Calculated properties

tungsten chromium oxide (WCrO$_{6}$) [P4/mmm, no. 123], same cell size and shape as WMoO$_{6}$ by SCAN (remark: doubtful) => electronic density of states near the Fermi level (within about 0.2 eV) 0.460 states/eV per atom
ordered Hf$_{0.2}$Zr$_{0.8}$O$_{2}$ [R$\bar{3}$m, no. 166] by SevenNet-l3i5 (machine-learned potential) => mean atomic volume 11.3 Å³/atom
PtAu intermetallic [P$\bar{6}$m2, no. 187], +2.25% (0001) biaxial strain by GGA-PBE => lowest q = 0 optical phonon frequency ν$_{opt}$ (minus sign if imaginary) 40.91 cm-1
GePb$_{2}$O$_{6}$ [C222, no. 21] by GGA-PBE => CBM effective mass 0.34 mₑ
AlB$_{4}$N$_{5}$ [Cm, no. 8] by mBJ => CBM effective mass 1.04 mₑ
YSc2Ga3N6 [C2], +1.5% biaxial strain in the (010) plane by GGA-PBEsol => CBM effective mass 0.47 mₑ
AuCuCd2Pb2 [F222], +1.5% uniaxial strain along [001] by GGA-PBE => mean atomic volume 23.3 Å³/atom
Pb2FeMoO6 [C2/m] by r²SCAN => maximum site-projected spin moment 3.990 μB